Calculated properties

LaRh₂Sn (space group P6₃/mmc) | DFT (r2SCAN) | rigidity modulus: 33 GPa | E-modulus: 87 GPa
layered hexagonal MgMoN₂ | r2SCAN, harmonic | softest optical mode frequency at the Γ point (r2SCAN, negative for an unstable mode): 123 cm⁻¹ | highest zone-centre mode frequency from r²SCAN, neglecting LO–TO splitting: 793 cm⁻¹ | minimum r2SCAN phonon frequency at cell-doubling zone-boundary points (negative if imaginary): 80 cm⁻¹ | r2SCAN most negative phonon frequency (0 if no imaginary modes): 0 cm⁻¹ | ω_max (r2SCAN): 798 cm⁻¹ | average phonon frequency ⟨ω⟩ calculated with r2SCAN: 456 cm⁻¹
Ra₃Al₅ (space group P6₃/mmc) | DFT (r2SCAN) | total magnetic moment per atom: 0.00 μ_B/atom
La₃B₂N₅ (space group P2₁/c) | DFT (r2SCAN) | E_form: -1.58 eV/atom